Simulation summary

compound  space group  system  method  result
B2 ZrPd  -  -  r²SCAN+rVV10  volume per atom 18.4 A^3/atom
Pb₃LaO₄I  Cmcm  -  HSE06+D3  volume per atom 20.7 A^3/atom
LaYCu4  Immm  interstitial H  r2SCAN  binding energy for single-H insertion 0.31 eV; change in cell volume induced by one extra hydrogen atom 2.8 Å3; net spin moment change of the simulation cell after inserting one hydrogen atom 0.00 μB
Sr₃SiO₅  P4/ncc  -  HSE06  calculated smallest direct band-gap energy E_g,dir 5.59 eV
(010)-oriented ThHf₂Bi surface  Cmcm  -  r2SCAN  E_vac − E_F 2.77 eV
LiCr4Ga8  I4/mmm  -  r2SCAN  maximum atomic magnetic moment μ_max 2.95 μB; net magnetization 0.00 T; absolute value of the spin polarization at E_F 0.0 %; energy of the lowest non-ferromagnetic order relative to the ferromagnetic state -254 meV per magnetic atom
InBO₂  Cmc2₁  -  r²SCAN+rVV10  volume per atom 14.5 A^3/atom
20 µm of 3C-AlGa3N4, doped to 4e15 cm⁻³  -  -  VASP (mBJ)  reverse breakdown voltage 4060 V; critical field E_c 2.82 MV/cm; log10(J_tunnel) at V_BR -16.2 A/cm²; E(α_n = 10⁴ cm⁻¹) 3.87 MV/cm
Mg₃Ti₂O₅  R-3m  -  HSE06  bulk modulus calculated with the HSE06 hybrid functional 204 GPa; modulus of rigidity from HSE06 165 GPa; HSE06 Young's modulus 389 GPa
KNaLi₄O₃  I4mm  -  r2SCAN  volume per atom 10.6 A^3/atom
KPd₅Pb₃  P4/mmm  -  r2SCAN  formation energy from the elements -0.31 eV per atom
RbLi₅O₃  P4/mmm  -  PBE  volume per atom 11.2 A^3/atom